Calculations on Se on N's site at the inversion domain boundary of the type IDB* on (10-10) in GaN in P63mc (charge +1) with DFT (r2SCAN) yield a Bader charge of Se at the site nearest the fault plane of -0.96 e, a d_NN(Se), site closest to fault plane of 2.293 angstrom, a Bader charge on Se in the bulk-like region far from the fault of -0.93 e and a Se nearest-neighbour distance far from the fault plane of 2.312 angstrom. Calculations on A15 Nb3Pt in Pm-3n (r2SCAN structure) with PBEsol + Boltzmann transport with a constant mean free path (remark: not checked against measurements; the lattice has imaginary phonons at 295 K in one or more functionals) yield a [ρ(B) − ρ(0)]/ρ(0) (orbital, B ⊥ J, mean of three axes, Bλ = 100 T nm) of 4.2 %, a [ρ(B) − ρ(0)]/ρ(0) (orbital, B ⊥ J, mean of three axes, Bλ = 1000 T nm) of 81 %, an orbital contribution to the longitudinal magnetoresistance at Bλ = 100 T nm, averaged over x, y and z of 1.6 % and an orbital contribution to the longitudinal magnetoresistance at Bλ = 1000 T nm, averaged over x, y and z of 24 %. With transition-state theory on r2SCAN+rVV10, we obtain for one H2O molecule in borophosphosilicate glass (Si28B6P4O75, B:P:Si = 3:2:14) (at one cell's bottleneck, in a ring of 5 Si, 1 B, 1 P and 7 O atoms, centred 2.12 Å from the nearest atom of the undisturbed glass, closest contact H to O 1.91 Å) (remark: not checked against measurements; the glass is a bond-switching model; may hold only below about 10^2 Pa; a lower path may be missing; uncertain by an order of magnitude or more; a real film may be far more permeable) a decimal logarithm of the permeability P (mol m⁻¹ s⁻¹ Pa⁻¹) of that simulation cell in the dilute-gas limit at 25 °C of -16.8. With transition-state theory on r2SCAN+rVV10, we obtain for the reaction acetone → acetone* (bound by its C and its O) on OH-terminated amorphous Al2O3 (7.2 OH nm⁻²) (1.11 nm² cell, gas at 10 Pa) (remark: this method missed its lab check on sticking probabilities; a lower path may exist; includes a surface proton's move; one patch of a glass that a learned potential made; the slab has a lower form) an Arrhenius activation energy of the reaction from the adsorbed state at 250 °C of 1.08 eV, a log10 of the prefactor of the reaction from the adsorbed state in s⁻¹ at 250 °C of 12.0, a log10 of the forward rate constant from the adsorbed state (s⁻¹) at 250 °C of 1.6 and a log10(r_fwd / s⁻¹) per site at 250 °C, reverse reaction neglected of -1.7.